r2SCAN with HSE06 band edges + a hydrogenic model with r2SCAN's band mass gives interstitial hydrogen (H_i) in α-Ga2O3 (space group No. 167) (remark: the host's gap may be too narrow) a trap level E_t − E_v (1+/0) of 4.62 eV and a donor ionization energy (1+/0) of 0.02 eV.

RPBE//rev-vdW-DF2 gives SiHBr2 adsorbed on Mo(111) (remark: the same calculation in rev-vdW-DF2 missed its lab check; some starts fell apart, so it may be short-lived) a formation energy (gas-phase references: HBr, SiH4, H2) of -3.10 eV.

HSE06 on r2SCAN geometries gives an O atom (neighbours Zn at 1.93 Å (which has 4 O), Ga at 1.94 Å (3 O), In at 2.23 Å (5 O), In at 2.27 Å (6 O); 3.09 Å from the defect) at an O vacancy holding one H (charge 0; as H on metal; the missing O was bonded to 2 Ga and 1 Zn; nearest metals Ga at 1.8 Å, Ga at 2.0 Å, Zn at 2.3 Å, In at 3.4 Å and In at 3.9 Å) in amorphous InGaZnO4 of low density (5.24 g/cm³) (remark: a learned potential made the glass; it may ionize in a larger cell; this form is never the stable one in HSE06) a s-projected atomic spin population (PAW sphere) of 0.005 electrons and an atomic p spin population (PAW sphere) of 0.031 electrons.

ωB97X-D3(BJ) predicts that gaseous MoF2Cl3 (name: trichlorodifluoromolybdenum) has a lowest Hirshfeld atomic spin density among the Cl atoms of 0.07 and a highest Hirshfeld atomic spin density on any Cl atom of 0.08.

PBEsol ΔSCF on r2SCAN+rVV10 geometries gives an S atom (bonded to H and C, and to 2 Rh of the surface) of intact adsorbed BuSH on clean Rh(111) (areal coverage of 1.01 per square nanometer) (remark: its lab check passed, but had no case like this; at best metastable, as a reacted form is lower) a S 2p3/2 core-electron binding energy (CEBE) from E_F on a scale anchored to one measured line of 163.96 eV.

DFT-PBEsol predicts that N_O in a stack of (001)-oriented m-HfO2 between (001)-oriented TaC electrodes (2.1 Å from the outermost electrode layer at interface 1, site with 2 Hf + 1 Ta nearest neighbours, areal density 7.5×10¹³ cm⁻²) (remark: one site in one model) has a ΔN_Bader of the electrode due to the defect (positive for electrons gained) of -0.22 and a Bader effective charge of the N atom (negative = electrons gained) of -1.51 e.

a collision-limit estimate on PBE0-D3(BJ) gives the gas-phase reaction InMe2(hmds) → InMe2 + hmds (hmds: bis(trimethylsilyl)amido) (remark: not checked against measurements) an upper-limit estimate of log10(k_∞ / s⁻¹) at T = 200 °C of -16.0, an upper-limit estimate of log10(k_∞ / s⁻¹) at T = 300 °C of -9.6 and an upper-limit estimate of log10(k_∞ / s⁻¹) at T = 400 °C of -5.1.

PBEsol ΔSCF on r2SCAN+rVV10 geometries predicts that a C atom (in C5H5Mg; bonded to H, 2 C and Mg; one of 5 alike) of the adsorbed product of the step O-H* + MgCp2 → O-Mg(C5H5)* + CpH on hydroxylated (111) surface of MgO with a bridging OH coverage of 13.1 nm⁻² (areal coverage of 1.09 per square nanometer) (remark: its lab check passed, but had no case like this; the product may have lower forms) has a C 1s core-electron binding energy (CEBE) from the adsorbate-free substrate's vacuum level on a scale anchored to one measured line of 287.46 eV.

LC-ωPBE-D3(BJ)/SMD//B3LYP-D4 predicts that the aqueous cleavage of the Zr-O bond of Zr(OH)3-OZr(OH)3 (a cluster model of ZrO2) by NH2OH (by its O) (3 further explicit waters, etchant at 1 mol/L, direct path with no adduct) (remark: this method missed its lab check; includes the metal's uptake of water; the metal may hold too few waters; forms with a further bridge, which can be much lower, were left out) has a G(reactant complex) − G(separated reactants) at 25 °C of -79.6 kJ/mol, a Gibbs energy of the transition state relative to the separated reactants (Zr-O forms and Zr-O breaks, 25 °C) of -29.4 kJ/mol and a ΔG(separated reactants → product complex) at 25 °C of -44.6 kJ/mol.

ωB97M-V//ωB97X-D3(BJ) predicts that electron-impact cracking of GaFCl gas to GaF⁺ + Cl + 2e⁻ (remark: not checked against measurements) has a reaction threshold energy from thermochemistry at 0 K of 12.42 eV.

optB88-vdW//rev-vdW-DF2 predicts that the reaction TiBr* → Ti* + Br* on Si-terminated TiSi(210) (axes b < c < a) (remark: the same calculation in rev-vdW-DF2 missed its lab check) has an activation energy (E_a) relative to the adsorbed reactant state of 1.08 eV.

DFT-r2SCAN gives a Ga atom (neighbours O at 1.96, 1.97, 2.00 and 2.04 Å; H at 1.63 and 1.78 Å; nearest metal Ga at 2.93 Å; 1.63 Å from the defect) at an O vacancy holding two H (charge 0; as two H on metals; the missing O was bonded to 1 In and 2 Ga; nearest metals Ga at 1.8 Å, In at 2.1 Å, Ga at 2.5 Å, Zn at 3.3 Å and Ga at 3.4 Å) in a-InGaZnO (In:Ga:Zn = 2:3:1) (remark: such values missed their lab check; a learned potential made the glass) a ⁷¹Ga C_Q of -15.2 MHz and a quadrupolar asymmetry parameter η_Q of 0.66.

HSE06 ΔSCF on r2SCAN+rVV10 geometries gives a C atom (in C12H31MoN4; bonded to 3 H and N; one of 4 alike) of the adsorbed product of the step O-H* + Mo(NtBu)2(NMe2)2 → O-Mo(NtBu)(NHtBu)(NMe2)2* on (101) face of alpha-cristobalite SiO2 carrying 4.9 hydroxyls per square nanometre as single silanols (areal coverage of 0.61 per square nanometer) (remark: not checked against measurements; the product may have lower forms) a core-level C 1s binding-energy shift (relative to C bonded to 3 H and N in gaseous Mo(NtBu)2(NMe2)2) of -0.11 eV.

r2SCAN+rVV10//rev-vdW-DF2 predicts that the reaction Ru(C6H6)(chd)* → Ru(C6H6)* + chd* on Ru(0001) precovered with 10.1 H per nm² (1.59 nm² cell, chd: 1,3-cyclohexadiene) (remark: the same calculation in rev-vdW-DF2 missed its lab check on clean surfaces' barriers; the search may have missed a lower arrangement of the layer; the clean surface's value is doubtful; only an estimate, as no saddle converged; it binds differently on the clean surface) has a transition-state energy relative to that on the clean surface, both referenced to the gas phase of 4.44 eV.

TASK gives carbon on the oxygen site with added fluorine near the interface of a-Al2O3 on a-InGaZnO4 (distance from interface 2 into the amorphous InGaZnO4: 6.3 Å) (remark: one site in one model; the glass itself may hold the carrier; includes a wider rearrangement of the stack; the same calculation in HSE06 missed its lab check) a defect level (+4/+3) above E_V of a-InGaZnO4 of 0.82 eV.

DFT-r2SCAN gives Zr_Al–V_Al defect complex in Al3 Zr1 (space group No. 221) (remark: not checked against measurements) a binding energy E_b (Al vacancy and Zr on Al's site, > 0 is attractive) of -0.06 eV.